First-principles data

compound	case	theory	remark	result
clean (110) surface of tungsten	bis(acetylacetonato)dioxomolybdenum adsorbed on a full inhibitor layer of butanethiol (bound by BuSH → C4H9S* + ½ H2; 6.1 per nm²), less one molecule per cell,, cell footprint 1.48 nm²	transition-state theory on rev-vdW-DF2//r2SCAN+rVV10	not checked against measurements; the reference layer relaxed to a lower form; with estimated vibrations	Arrhenius desorption activation energy of the intact molecule at 250 °C 0.69 eV; decadic logarithm of the molecular desorption rate constant in s⁻¹ at 150 °C 10.3; decadic logarithm of the molecular desorption rate constant in s⁻¹ at 250 °C 11.9; decadic logarithm of the molecular desorption rate constant in s⁻¹ at 350 °C 13.0
TiN(111) with θ(O) = 1 at the next N sites and θ(H) = 1/3 on top of the O	bis(acetylacetonato)dioxomolybdenum adsorbed, cell footprint 1.62 nm²	transition-state theory on optB88-vdW//r2SCAN+rVV10	not checked against measurements; includes a rearrangement of the surface	Arrhenius desorption activation energy of the intact molecule at 250 °C 1.74 eV; decadic logarithm of the molecular desorption rate constant in s⁻¹ at 150 °C -0.1; decadic logarithm of the molecular desorption rate constant in s⁻¹ at 250 °C 3.8; decadic logarithm of the molecular desorption rate constant in s⁻¹ at 350 °C 6.5; decadic logarithm of the molecular desorption rate constant in s⁻¹ at 450 °C 8.4
amorphous InGaZnO4 with 6.9 OH per nm²	tricarbonyl(trimethylenemethane)ruthenium adsorbed on a full inhibitor layer of aniline (bound by aniline + OH* → C6H6N* + H2O; 4.3 per nm²), less one molecule per cell,, 1.16 nm² cell	transition-state theory on r2SCAN+rVV10	not checked against measurements; one patch of a glass that a learned potential made; the slab has a lower form; with estimated vibrations	Arrhenius desorption activation energy of the intact molecule at 250 °C 0.58 eV; log10(ν_des / s⁻¹) for desorption of the intact molecule at 250 °C 17.6; decadic logarithm of the molecular desorption rate constant in s⁻¹ at 150 °C 10.6; decadic logarithm of the molecular desorption rate constant in s⁻¹ at 250 °C 12.0; decadic logarithm of the molecular desorption rate constant in s⁻¹ at 350 °C 12.8
bare Ru(0001)	H2O adsorbed on a full inhibitor layer of 1,3-dimethylimidazol-2-ylidene (bound by IMe → C5H7N2* + ½ H2; 3.8 per nm²), 1.57 nm² cell	transition-state theory on optB88-vdW//r2SCAN+rVV10	r2SCAN+rVV10 missed its lab check on layers' densities and losses; may be too slow, as its settled product isn't used	Arrhenius desorption activation energy of the intact molecule at 250 °C 0.39 eV; decadic logarithm of the molecular desorption rate constant in s⁻¹ at 150 °C 10.5; decadic logarithm of the molecular desorption rate constant in s⁻¹ at 250 °C 11.4; decadic logarithm of the molecular desorption rate constant in s⁻¹ at 350 °C 12.0; decadic logarithm of the molecular desorption rate constant in s⁻¹ at 450 °C 12.4
amorphous MoO3 with 4.1 OH per nm² (a model of molybdenum's native oxide)	tetrakis(dimethylamido)hafnium adsorbed on a full inhibitor layer of pyridine (bound by pyridine → C5H4N* + H*; 2.0 per nm²), 1.46 nm² cell	transition-state theory on optB88-vdW//r2SCAN+rVV10	not checked against measurements; one patch of a glass that a learned potential made; with estimated vibrations	Arrhenius desorption activation energy of the intact molecule at 250 °C 1.21 eV; decadic logarithm of the molecular desorption rate constant in s⁻¹ at 150 °C 4.7; decadic logarithm of the molecular desorption rate constant in s⁻¹ at 250 °C 7.5; decadic logarithm of the molecular desorption rate constant in s⁻¹ at 350 °C 9.3
amorphous SiO2 with 4.1 OH per 100 Å² of surface	H2O adsorbed on a full inhibitor layer of (dimethylamino)dimethyl(octyl)silane (bound by SiMe2(nOct)(NMe2) + H* → SiC10H23* + C2H7N; 2.8 per nm²), cell footprint 1.45 nm²	transition-state theory on rev-vdW-DF2//r2SCAN+rVV10	r2SCAN+rVV10 missed its lab check on layers' densities and losses; one patch of a glass that a learned potential made; the reference surface relaxed to a lower form; the slab has a lower form	Arrhenius desorption activation energy of the intact molecule at 250 °C 0.21 eV; decadic logarithm of the molecular desorption rate constant in s⁻¹ at 150 °C 12.4; decadic logarithm of the molecular desorption rate constant in s⁻¹ at 250 °C 12.9
amorphous WO3 with 4.1 OH per nm² (a model of tungsten's native oxide)	H2O adsorbed on a full inhibitor layer of ethanol (bound by EtOH + OH* → C2H5O* + H2O; 3.4 per nm²), 1.46 nm² cell	transition-state theory on rev-vdW-DF2//r2SCAN+rVV10	r2SCAN+rVV10 missed its lab check on layers' densities and losses; one patch of a glass that a learned potential made	Arrhenius desorption activation energy of the intact molecule at 250 °C 0.39 eV; decadic logarithm of the molecular desorption rate constant in s⁻¹ at 150 °C 11.8; decadic logarithm of the molecular desorption rate constant in s⁻¹ at 250 °C 12.7
molybdenum (110) surface with an ordered (2×1) oxygen adlayer in three-fold hollows at half-monolayer coverage	tricarbonyl(trimethylenemethane)ruthenium adsorbed on a full inhibitor layer of (dimethylamino)trimethylsilane (bound by SiMe3(NMe2) → SiC3H9* + C2H6N*; 1.1 per nm²), cell footprint 1.82 nm²	transition-state theory on optB88-vdW//r2SCAN+rVV10	not checked against measurements; with estimated vibrations	Arrhenius desorption activation energy of the intact molecule at 250 °C 0.68 eV; decadic logarithm of the molecular desorption rate constant in s⁻¹ at 150 °C 9.4; decadic logarithm of the molecular desorption rate constant in s⁻¹ at 250 °C 11.0; decadic logarithm of the molecular desorption rate constant in s⁻¹ at 350 °C 12.0
amorphous Si3N4 with surface densities of 4.3 NH2 and 4.3 NH per nm²	bis(ethylcyclopentadienyl)ruthenium adsorbed on a full inhibitor layer of (3-aminopropyl)triethoxysilane (bound by APTES → SiC9H22NO3* + H*; 1.7 per nm²), less one molecule per cell,, cell footprint 1.16 nm²	transition-state theory on optB88-vdW//r2SCAN+rVV10	not checked against measurements; one patch of a glass that a learned potential made; the slab has a lower form; with estimated vibrations	Arrhenius desorption activation energy of the intact molecule at 250 °C 1.40 eV; decadic logarithm of the molecular desorption rate constant in s⁻¹ at 150 °C 1.5; decadic logarithm of the molecular desorption rate constant in s⁻¹ at 250 °C 4.8; decadic logarithm of the molecular desorption rate constant in s⁻¹ at 350 °C 6.9
amine-functionalized monoclinic HfO2(001) bearing 3.8 bridging NH2 and 3.8 bridging OH groups per square nanometer	tricarbonyl(trimethylenemethane)ruthenium adsorbed, cell footprint 1.06 nm²	transition-state theory on optB88-vdW//r2SCAN+rVV10	not checked against measurements; a lower, reacted state exists; the slab has a lower form	Arrhenius desorption activation energy of the intact molecule at 250 °C 0.59 eV; decadic logarithm of the molecular desorption rate constant in s⁻¹ at 150 °C 10.3; decadic logarithm of the molecular desorption rate constant in s⁻¹ at 250 °C 11.6; decadic logarithm of the molecular desorption rate constant in s⁻¹ at 350 °C 12.5; decadic logarithm of the molecular desorption rate constant in s⁻¹ at 450 °C 13.1
bare cubic TaN(100), distorted	pentakis(dimethylamido)tantalum adsorbed on a full inhibitor layer of bis(dimethylamino)dimethylsilane (bound by SiMe2(NMe2)2 → SiC4H12N* + C2H6N*; 1.3 per nm²), cell footprint 1.54 nm²	transition-state theory on optB88-vdW//r2SCAN+rVV10	not checked against measurements; its electronic state is in doubt; the ideal slab's distortion is peculiar to this cell; with estimated vibrations	Arrhenius desorption activation energy of the intact molecule at 250 °C 0.98 eV; decadic logarithm of the molecular desorption rate constant in s⁻¹ at 150 °C 7.9; decadic logarithm of the molecular desorption rate constant in s⁻¹ at 250 °C 10.2; decadic logarithm of the molecular desorption rate constant in s⁻¹ at 350 °C 11.7
clean (100) surface of copper	bis(ethylcyclopentadienyl)ruthenium adsorbed on a full inhibitor layer of butanethiol (bound by BuSH → C4H9S* + ½ H2; 5.9 per nm²), less one molecule per cell,, cell footprint 1.01 nm²	transition-state theory on optB88-vdW//r2SCAN+rVV10	not checked against measurements; crowded by its periodic images; the reference layer relaxed to a lower form; with estimated vibrations	Arrhenius desorption activation energy of the intact molecule at 250 °C 0.84 eV; decadic logarithm of the molecular desorption rate constant in s⁻¹ at 150 °C 8.2; decadic logarithm of the molecular desorption rate constant in s⁻¹ at 250 °C 10.1; decadic logarithm of the molecular desorption rate constant in s⁻¹ at 350 °C 11.4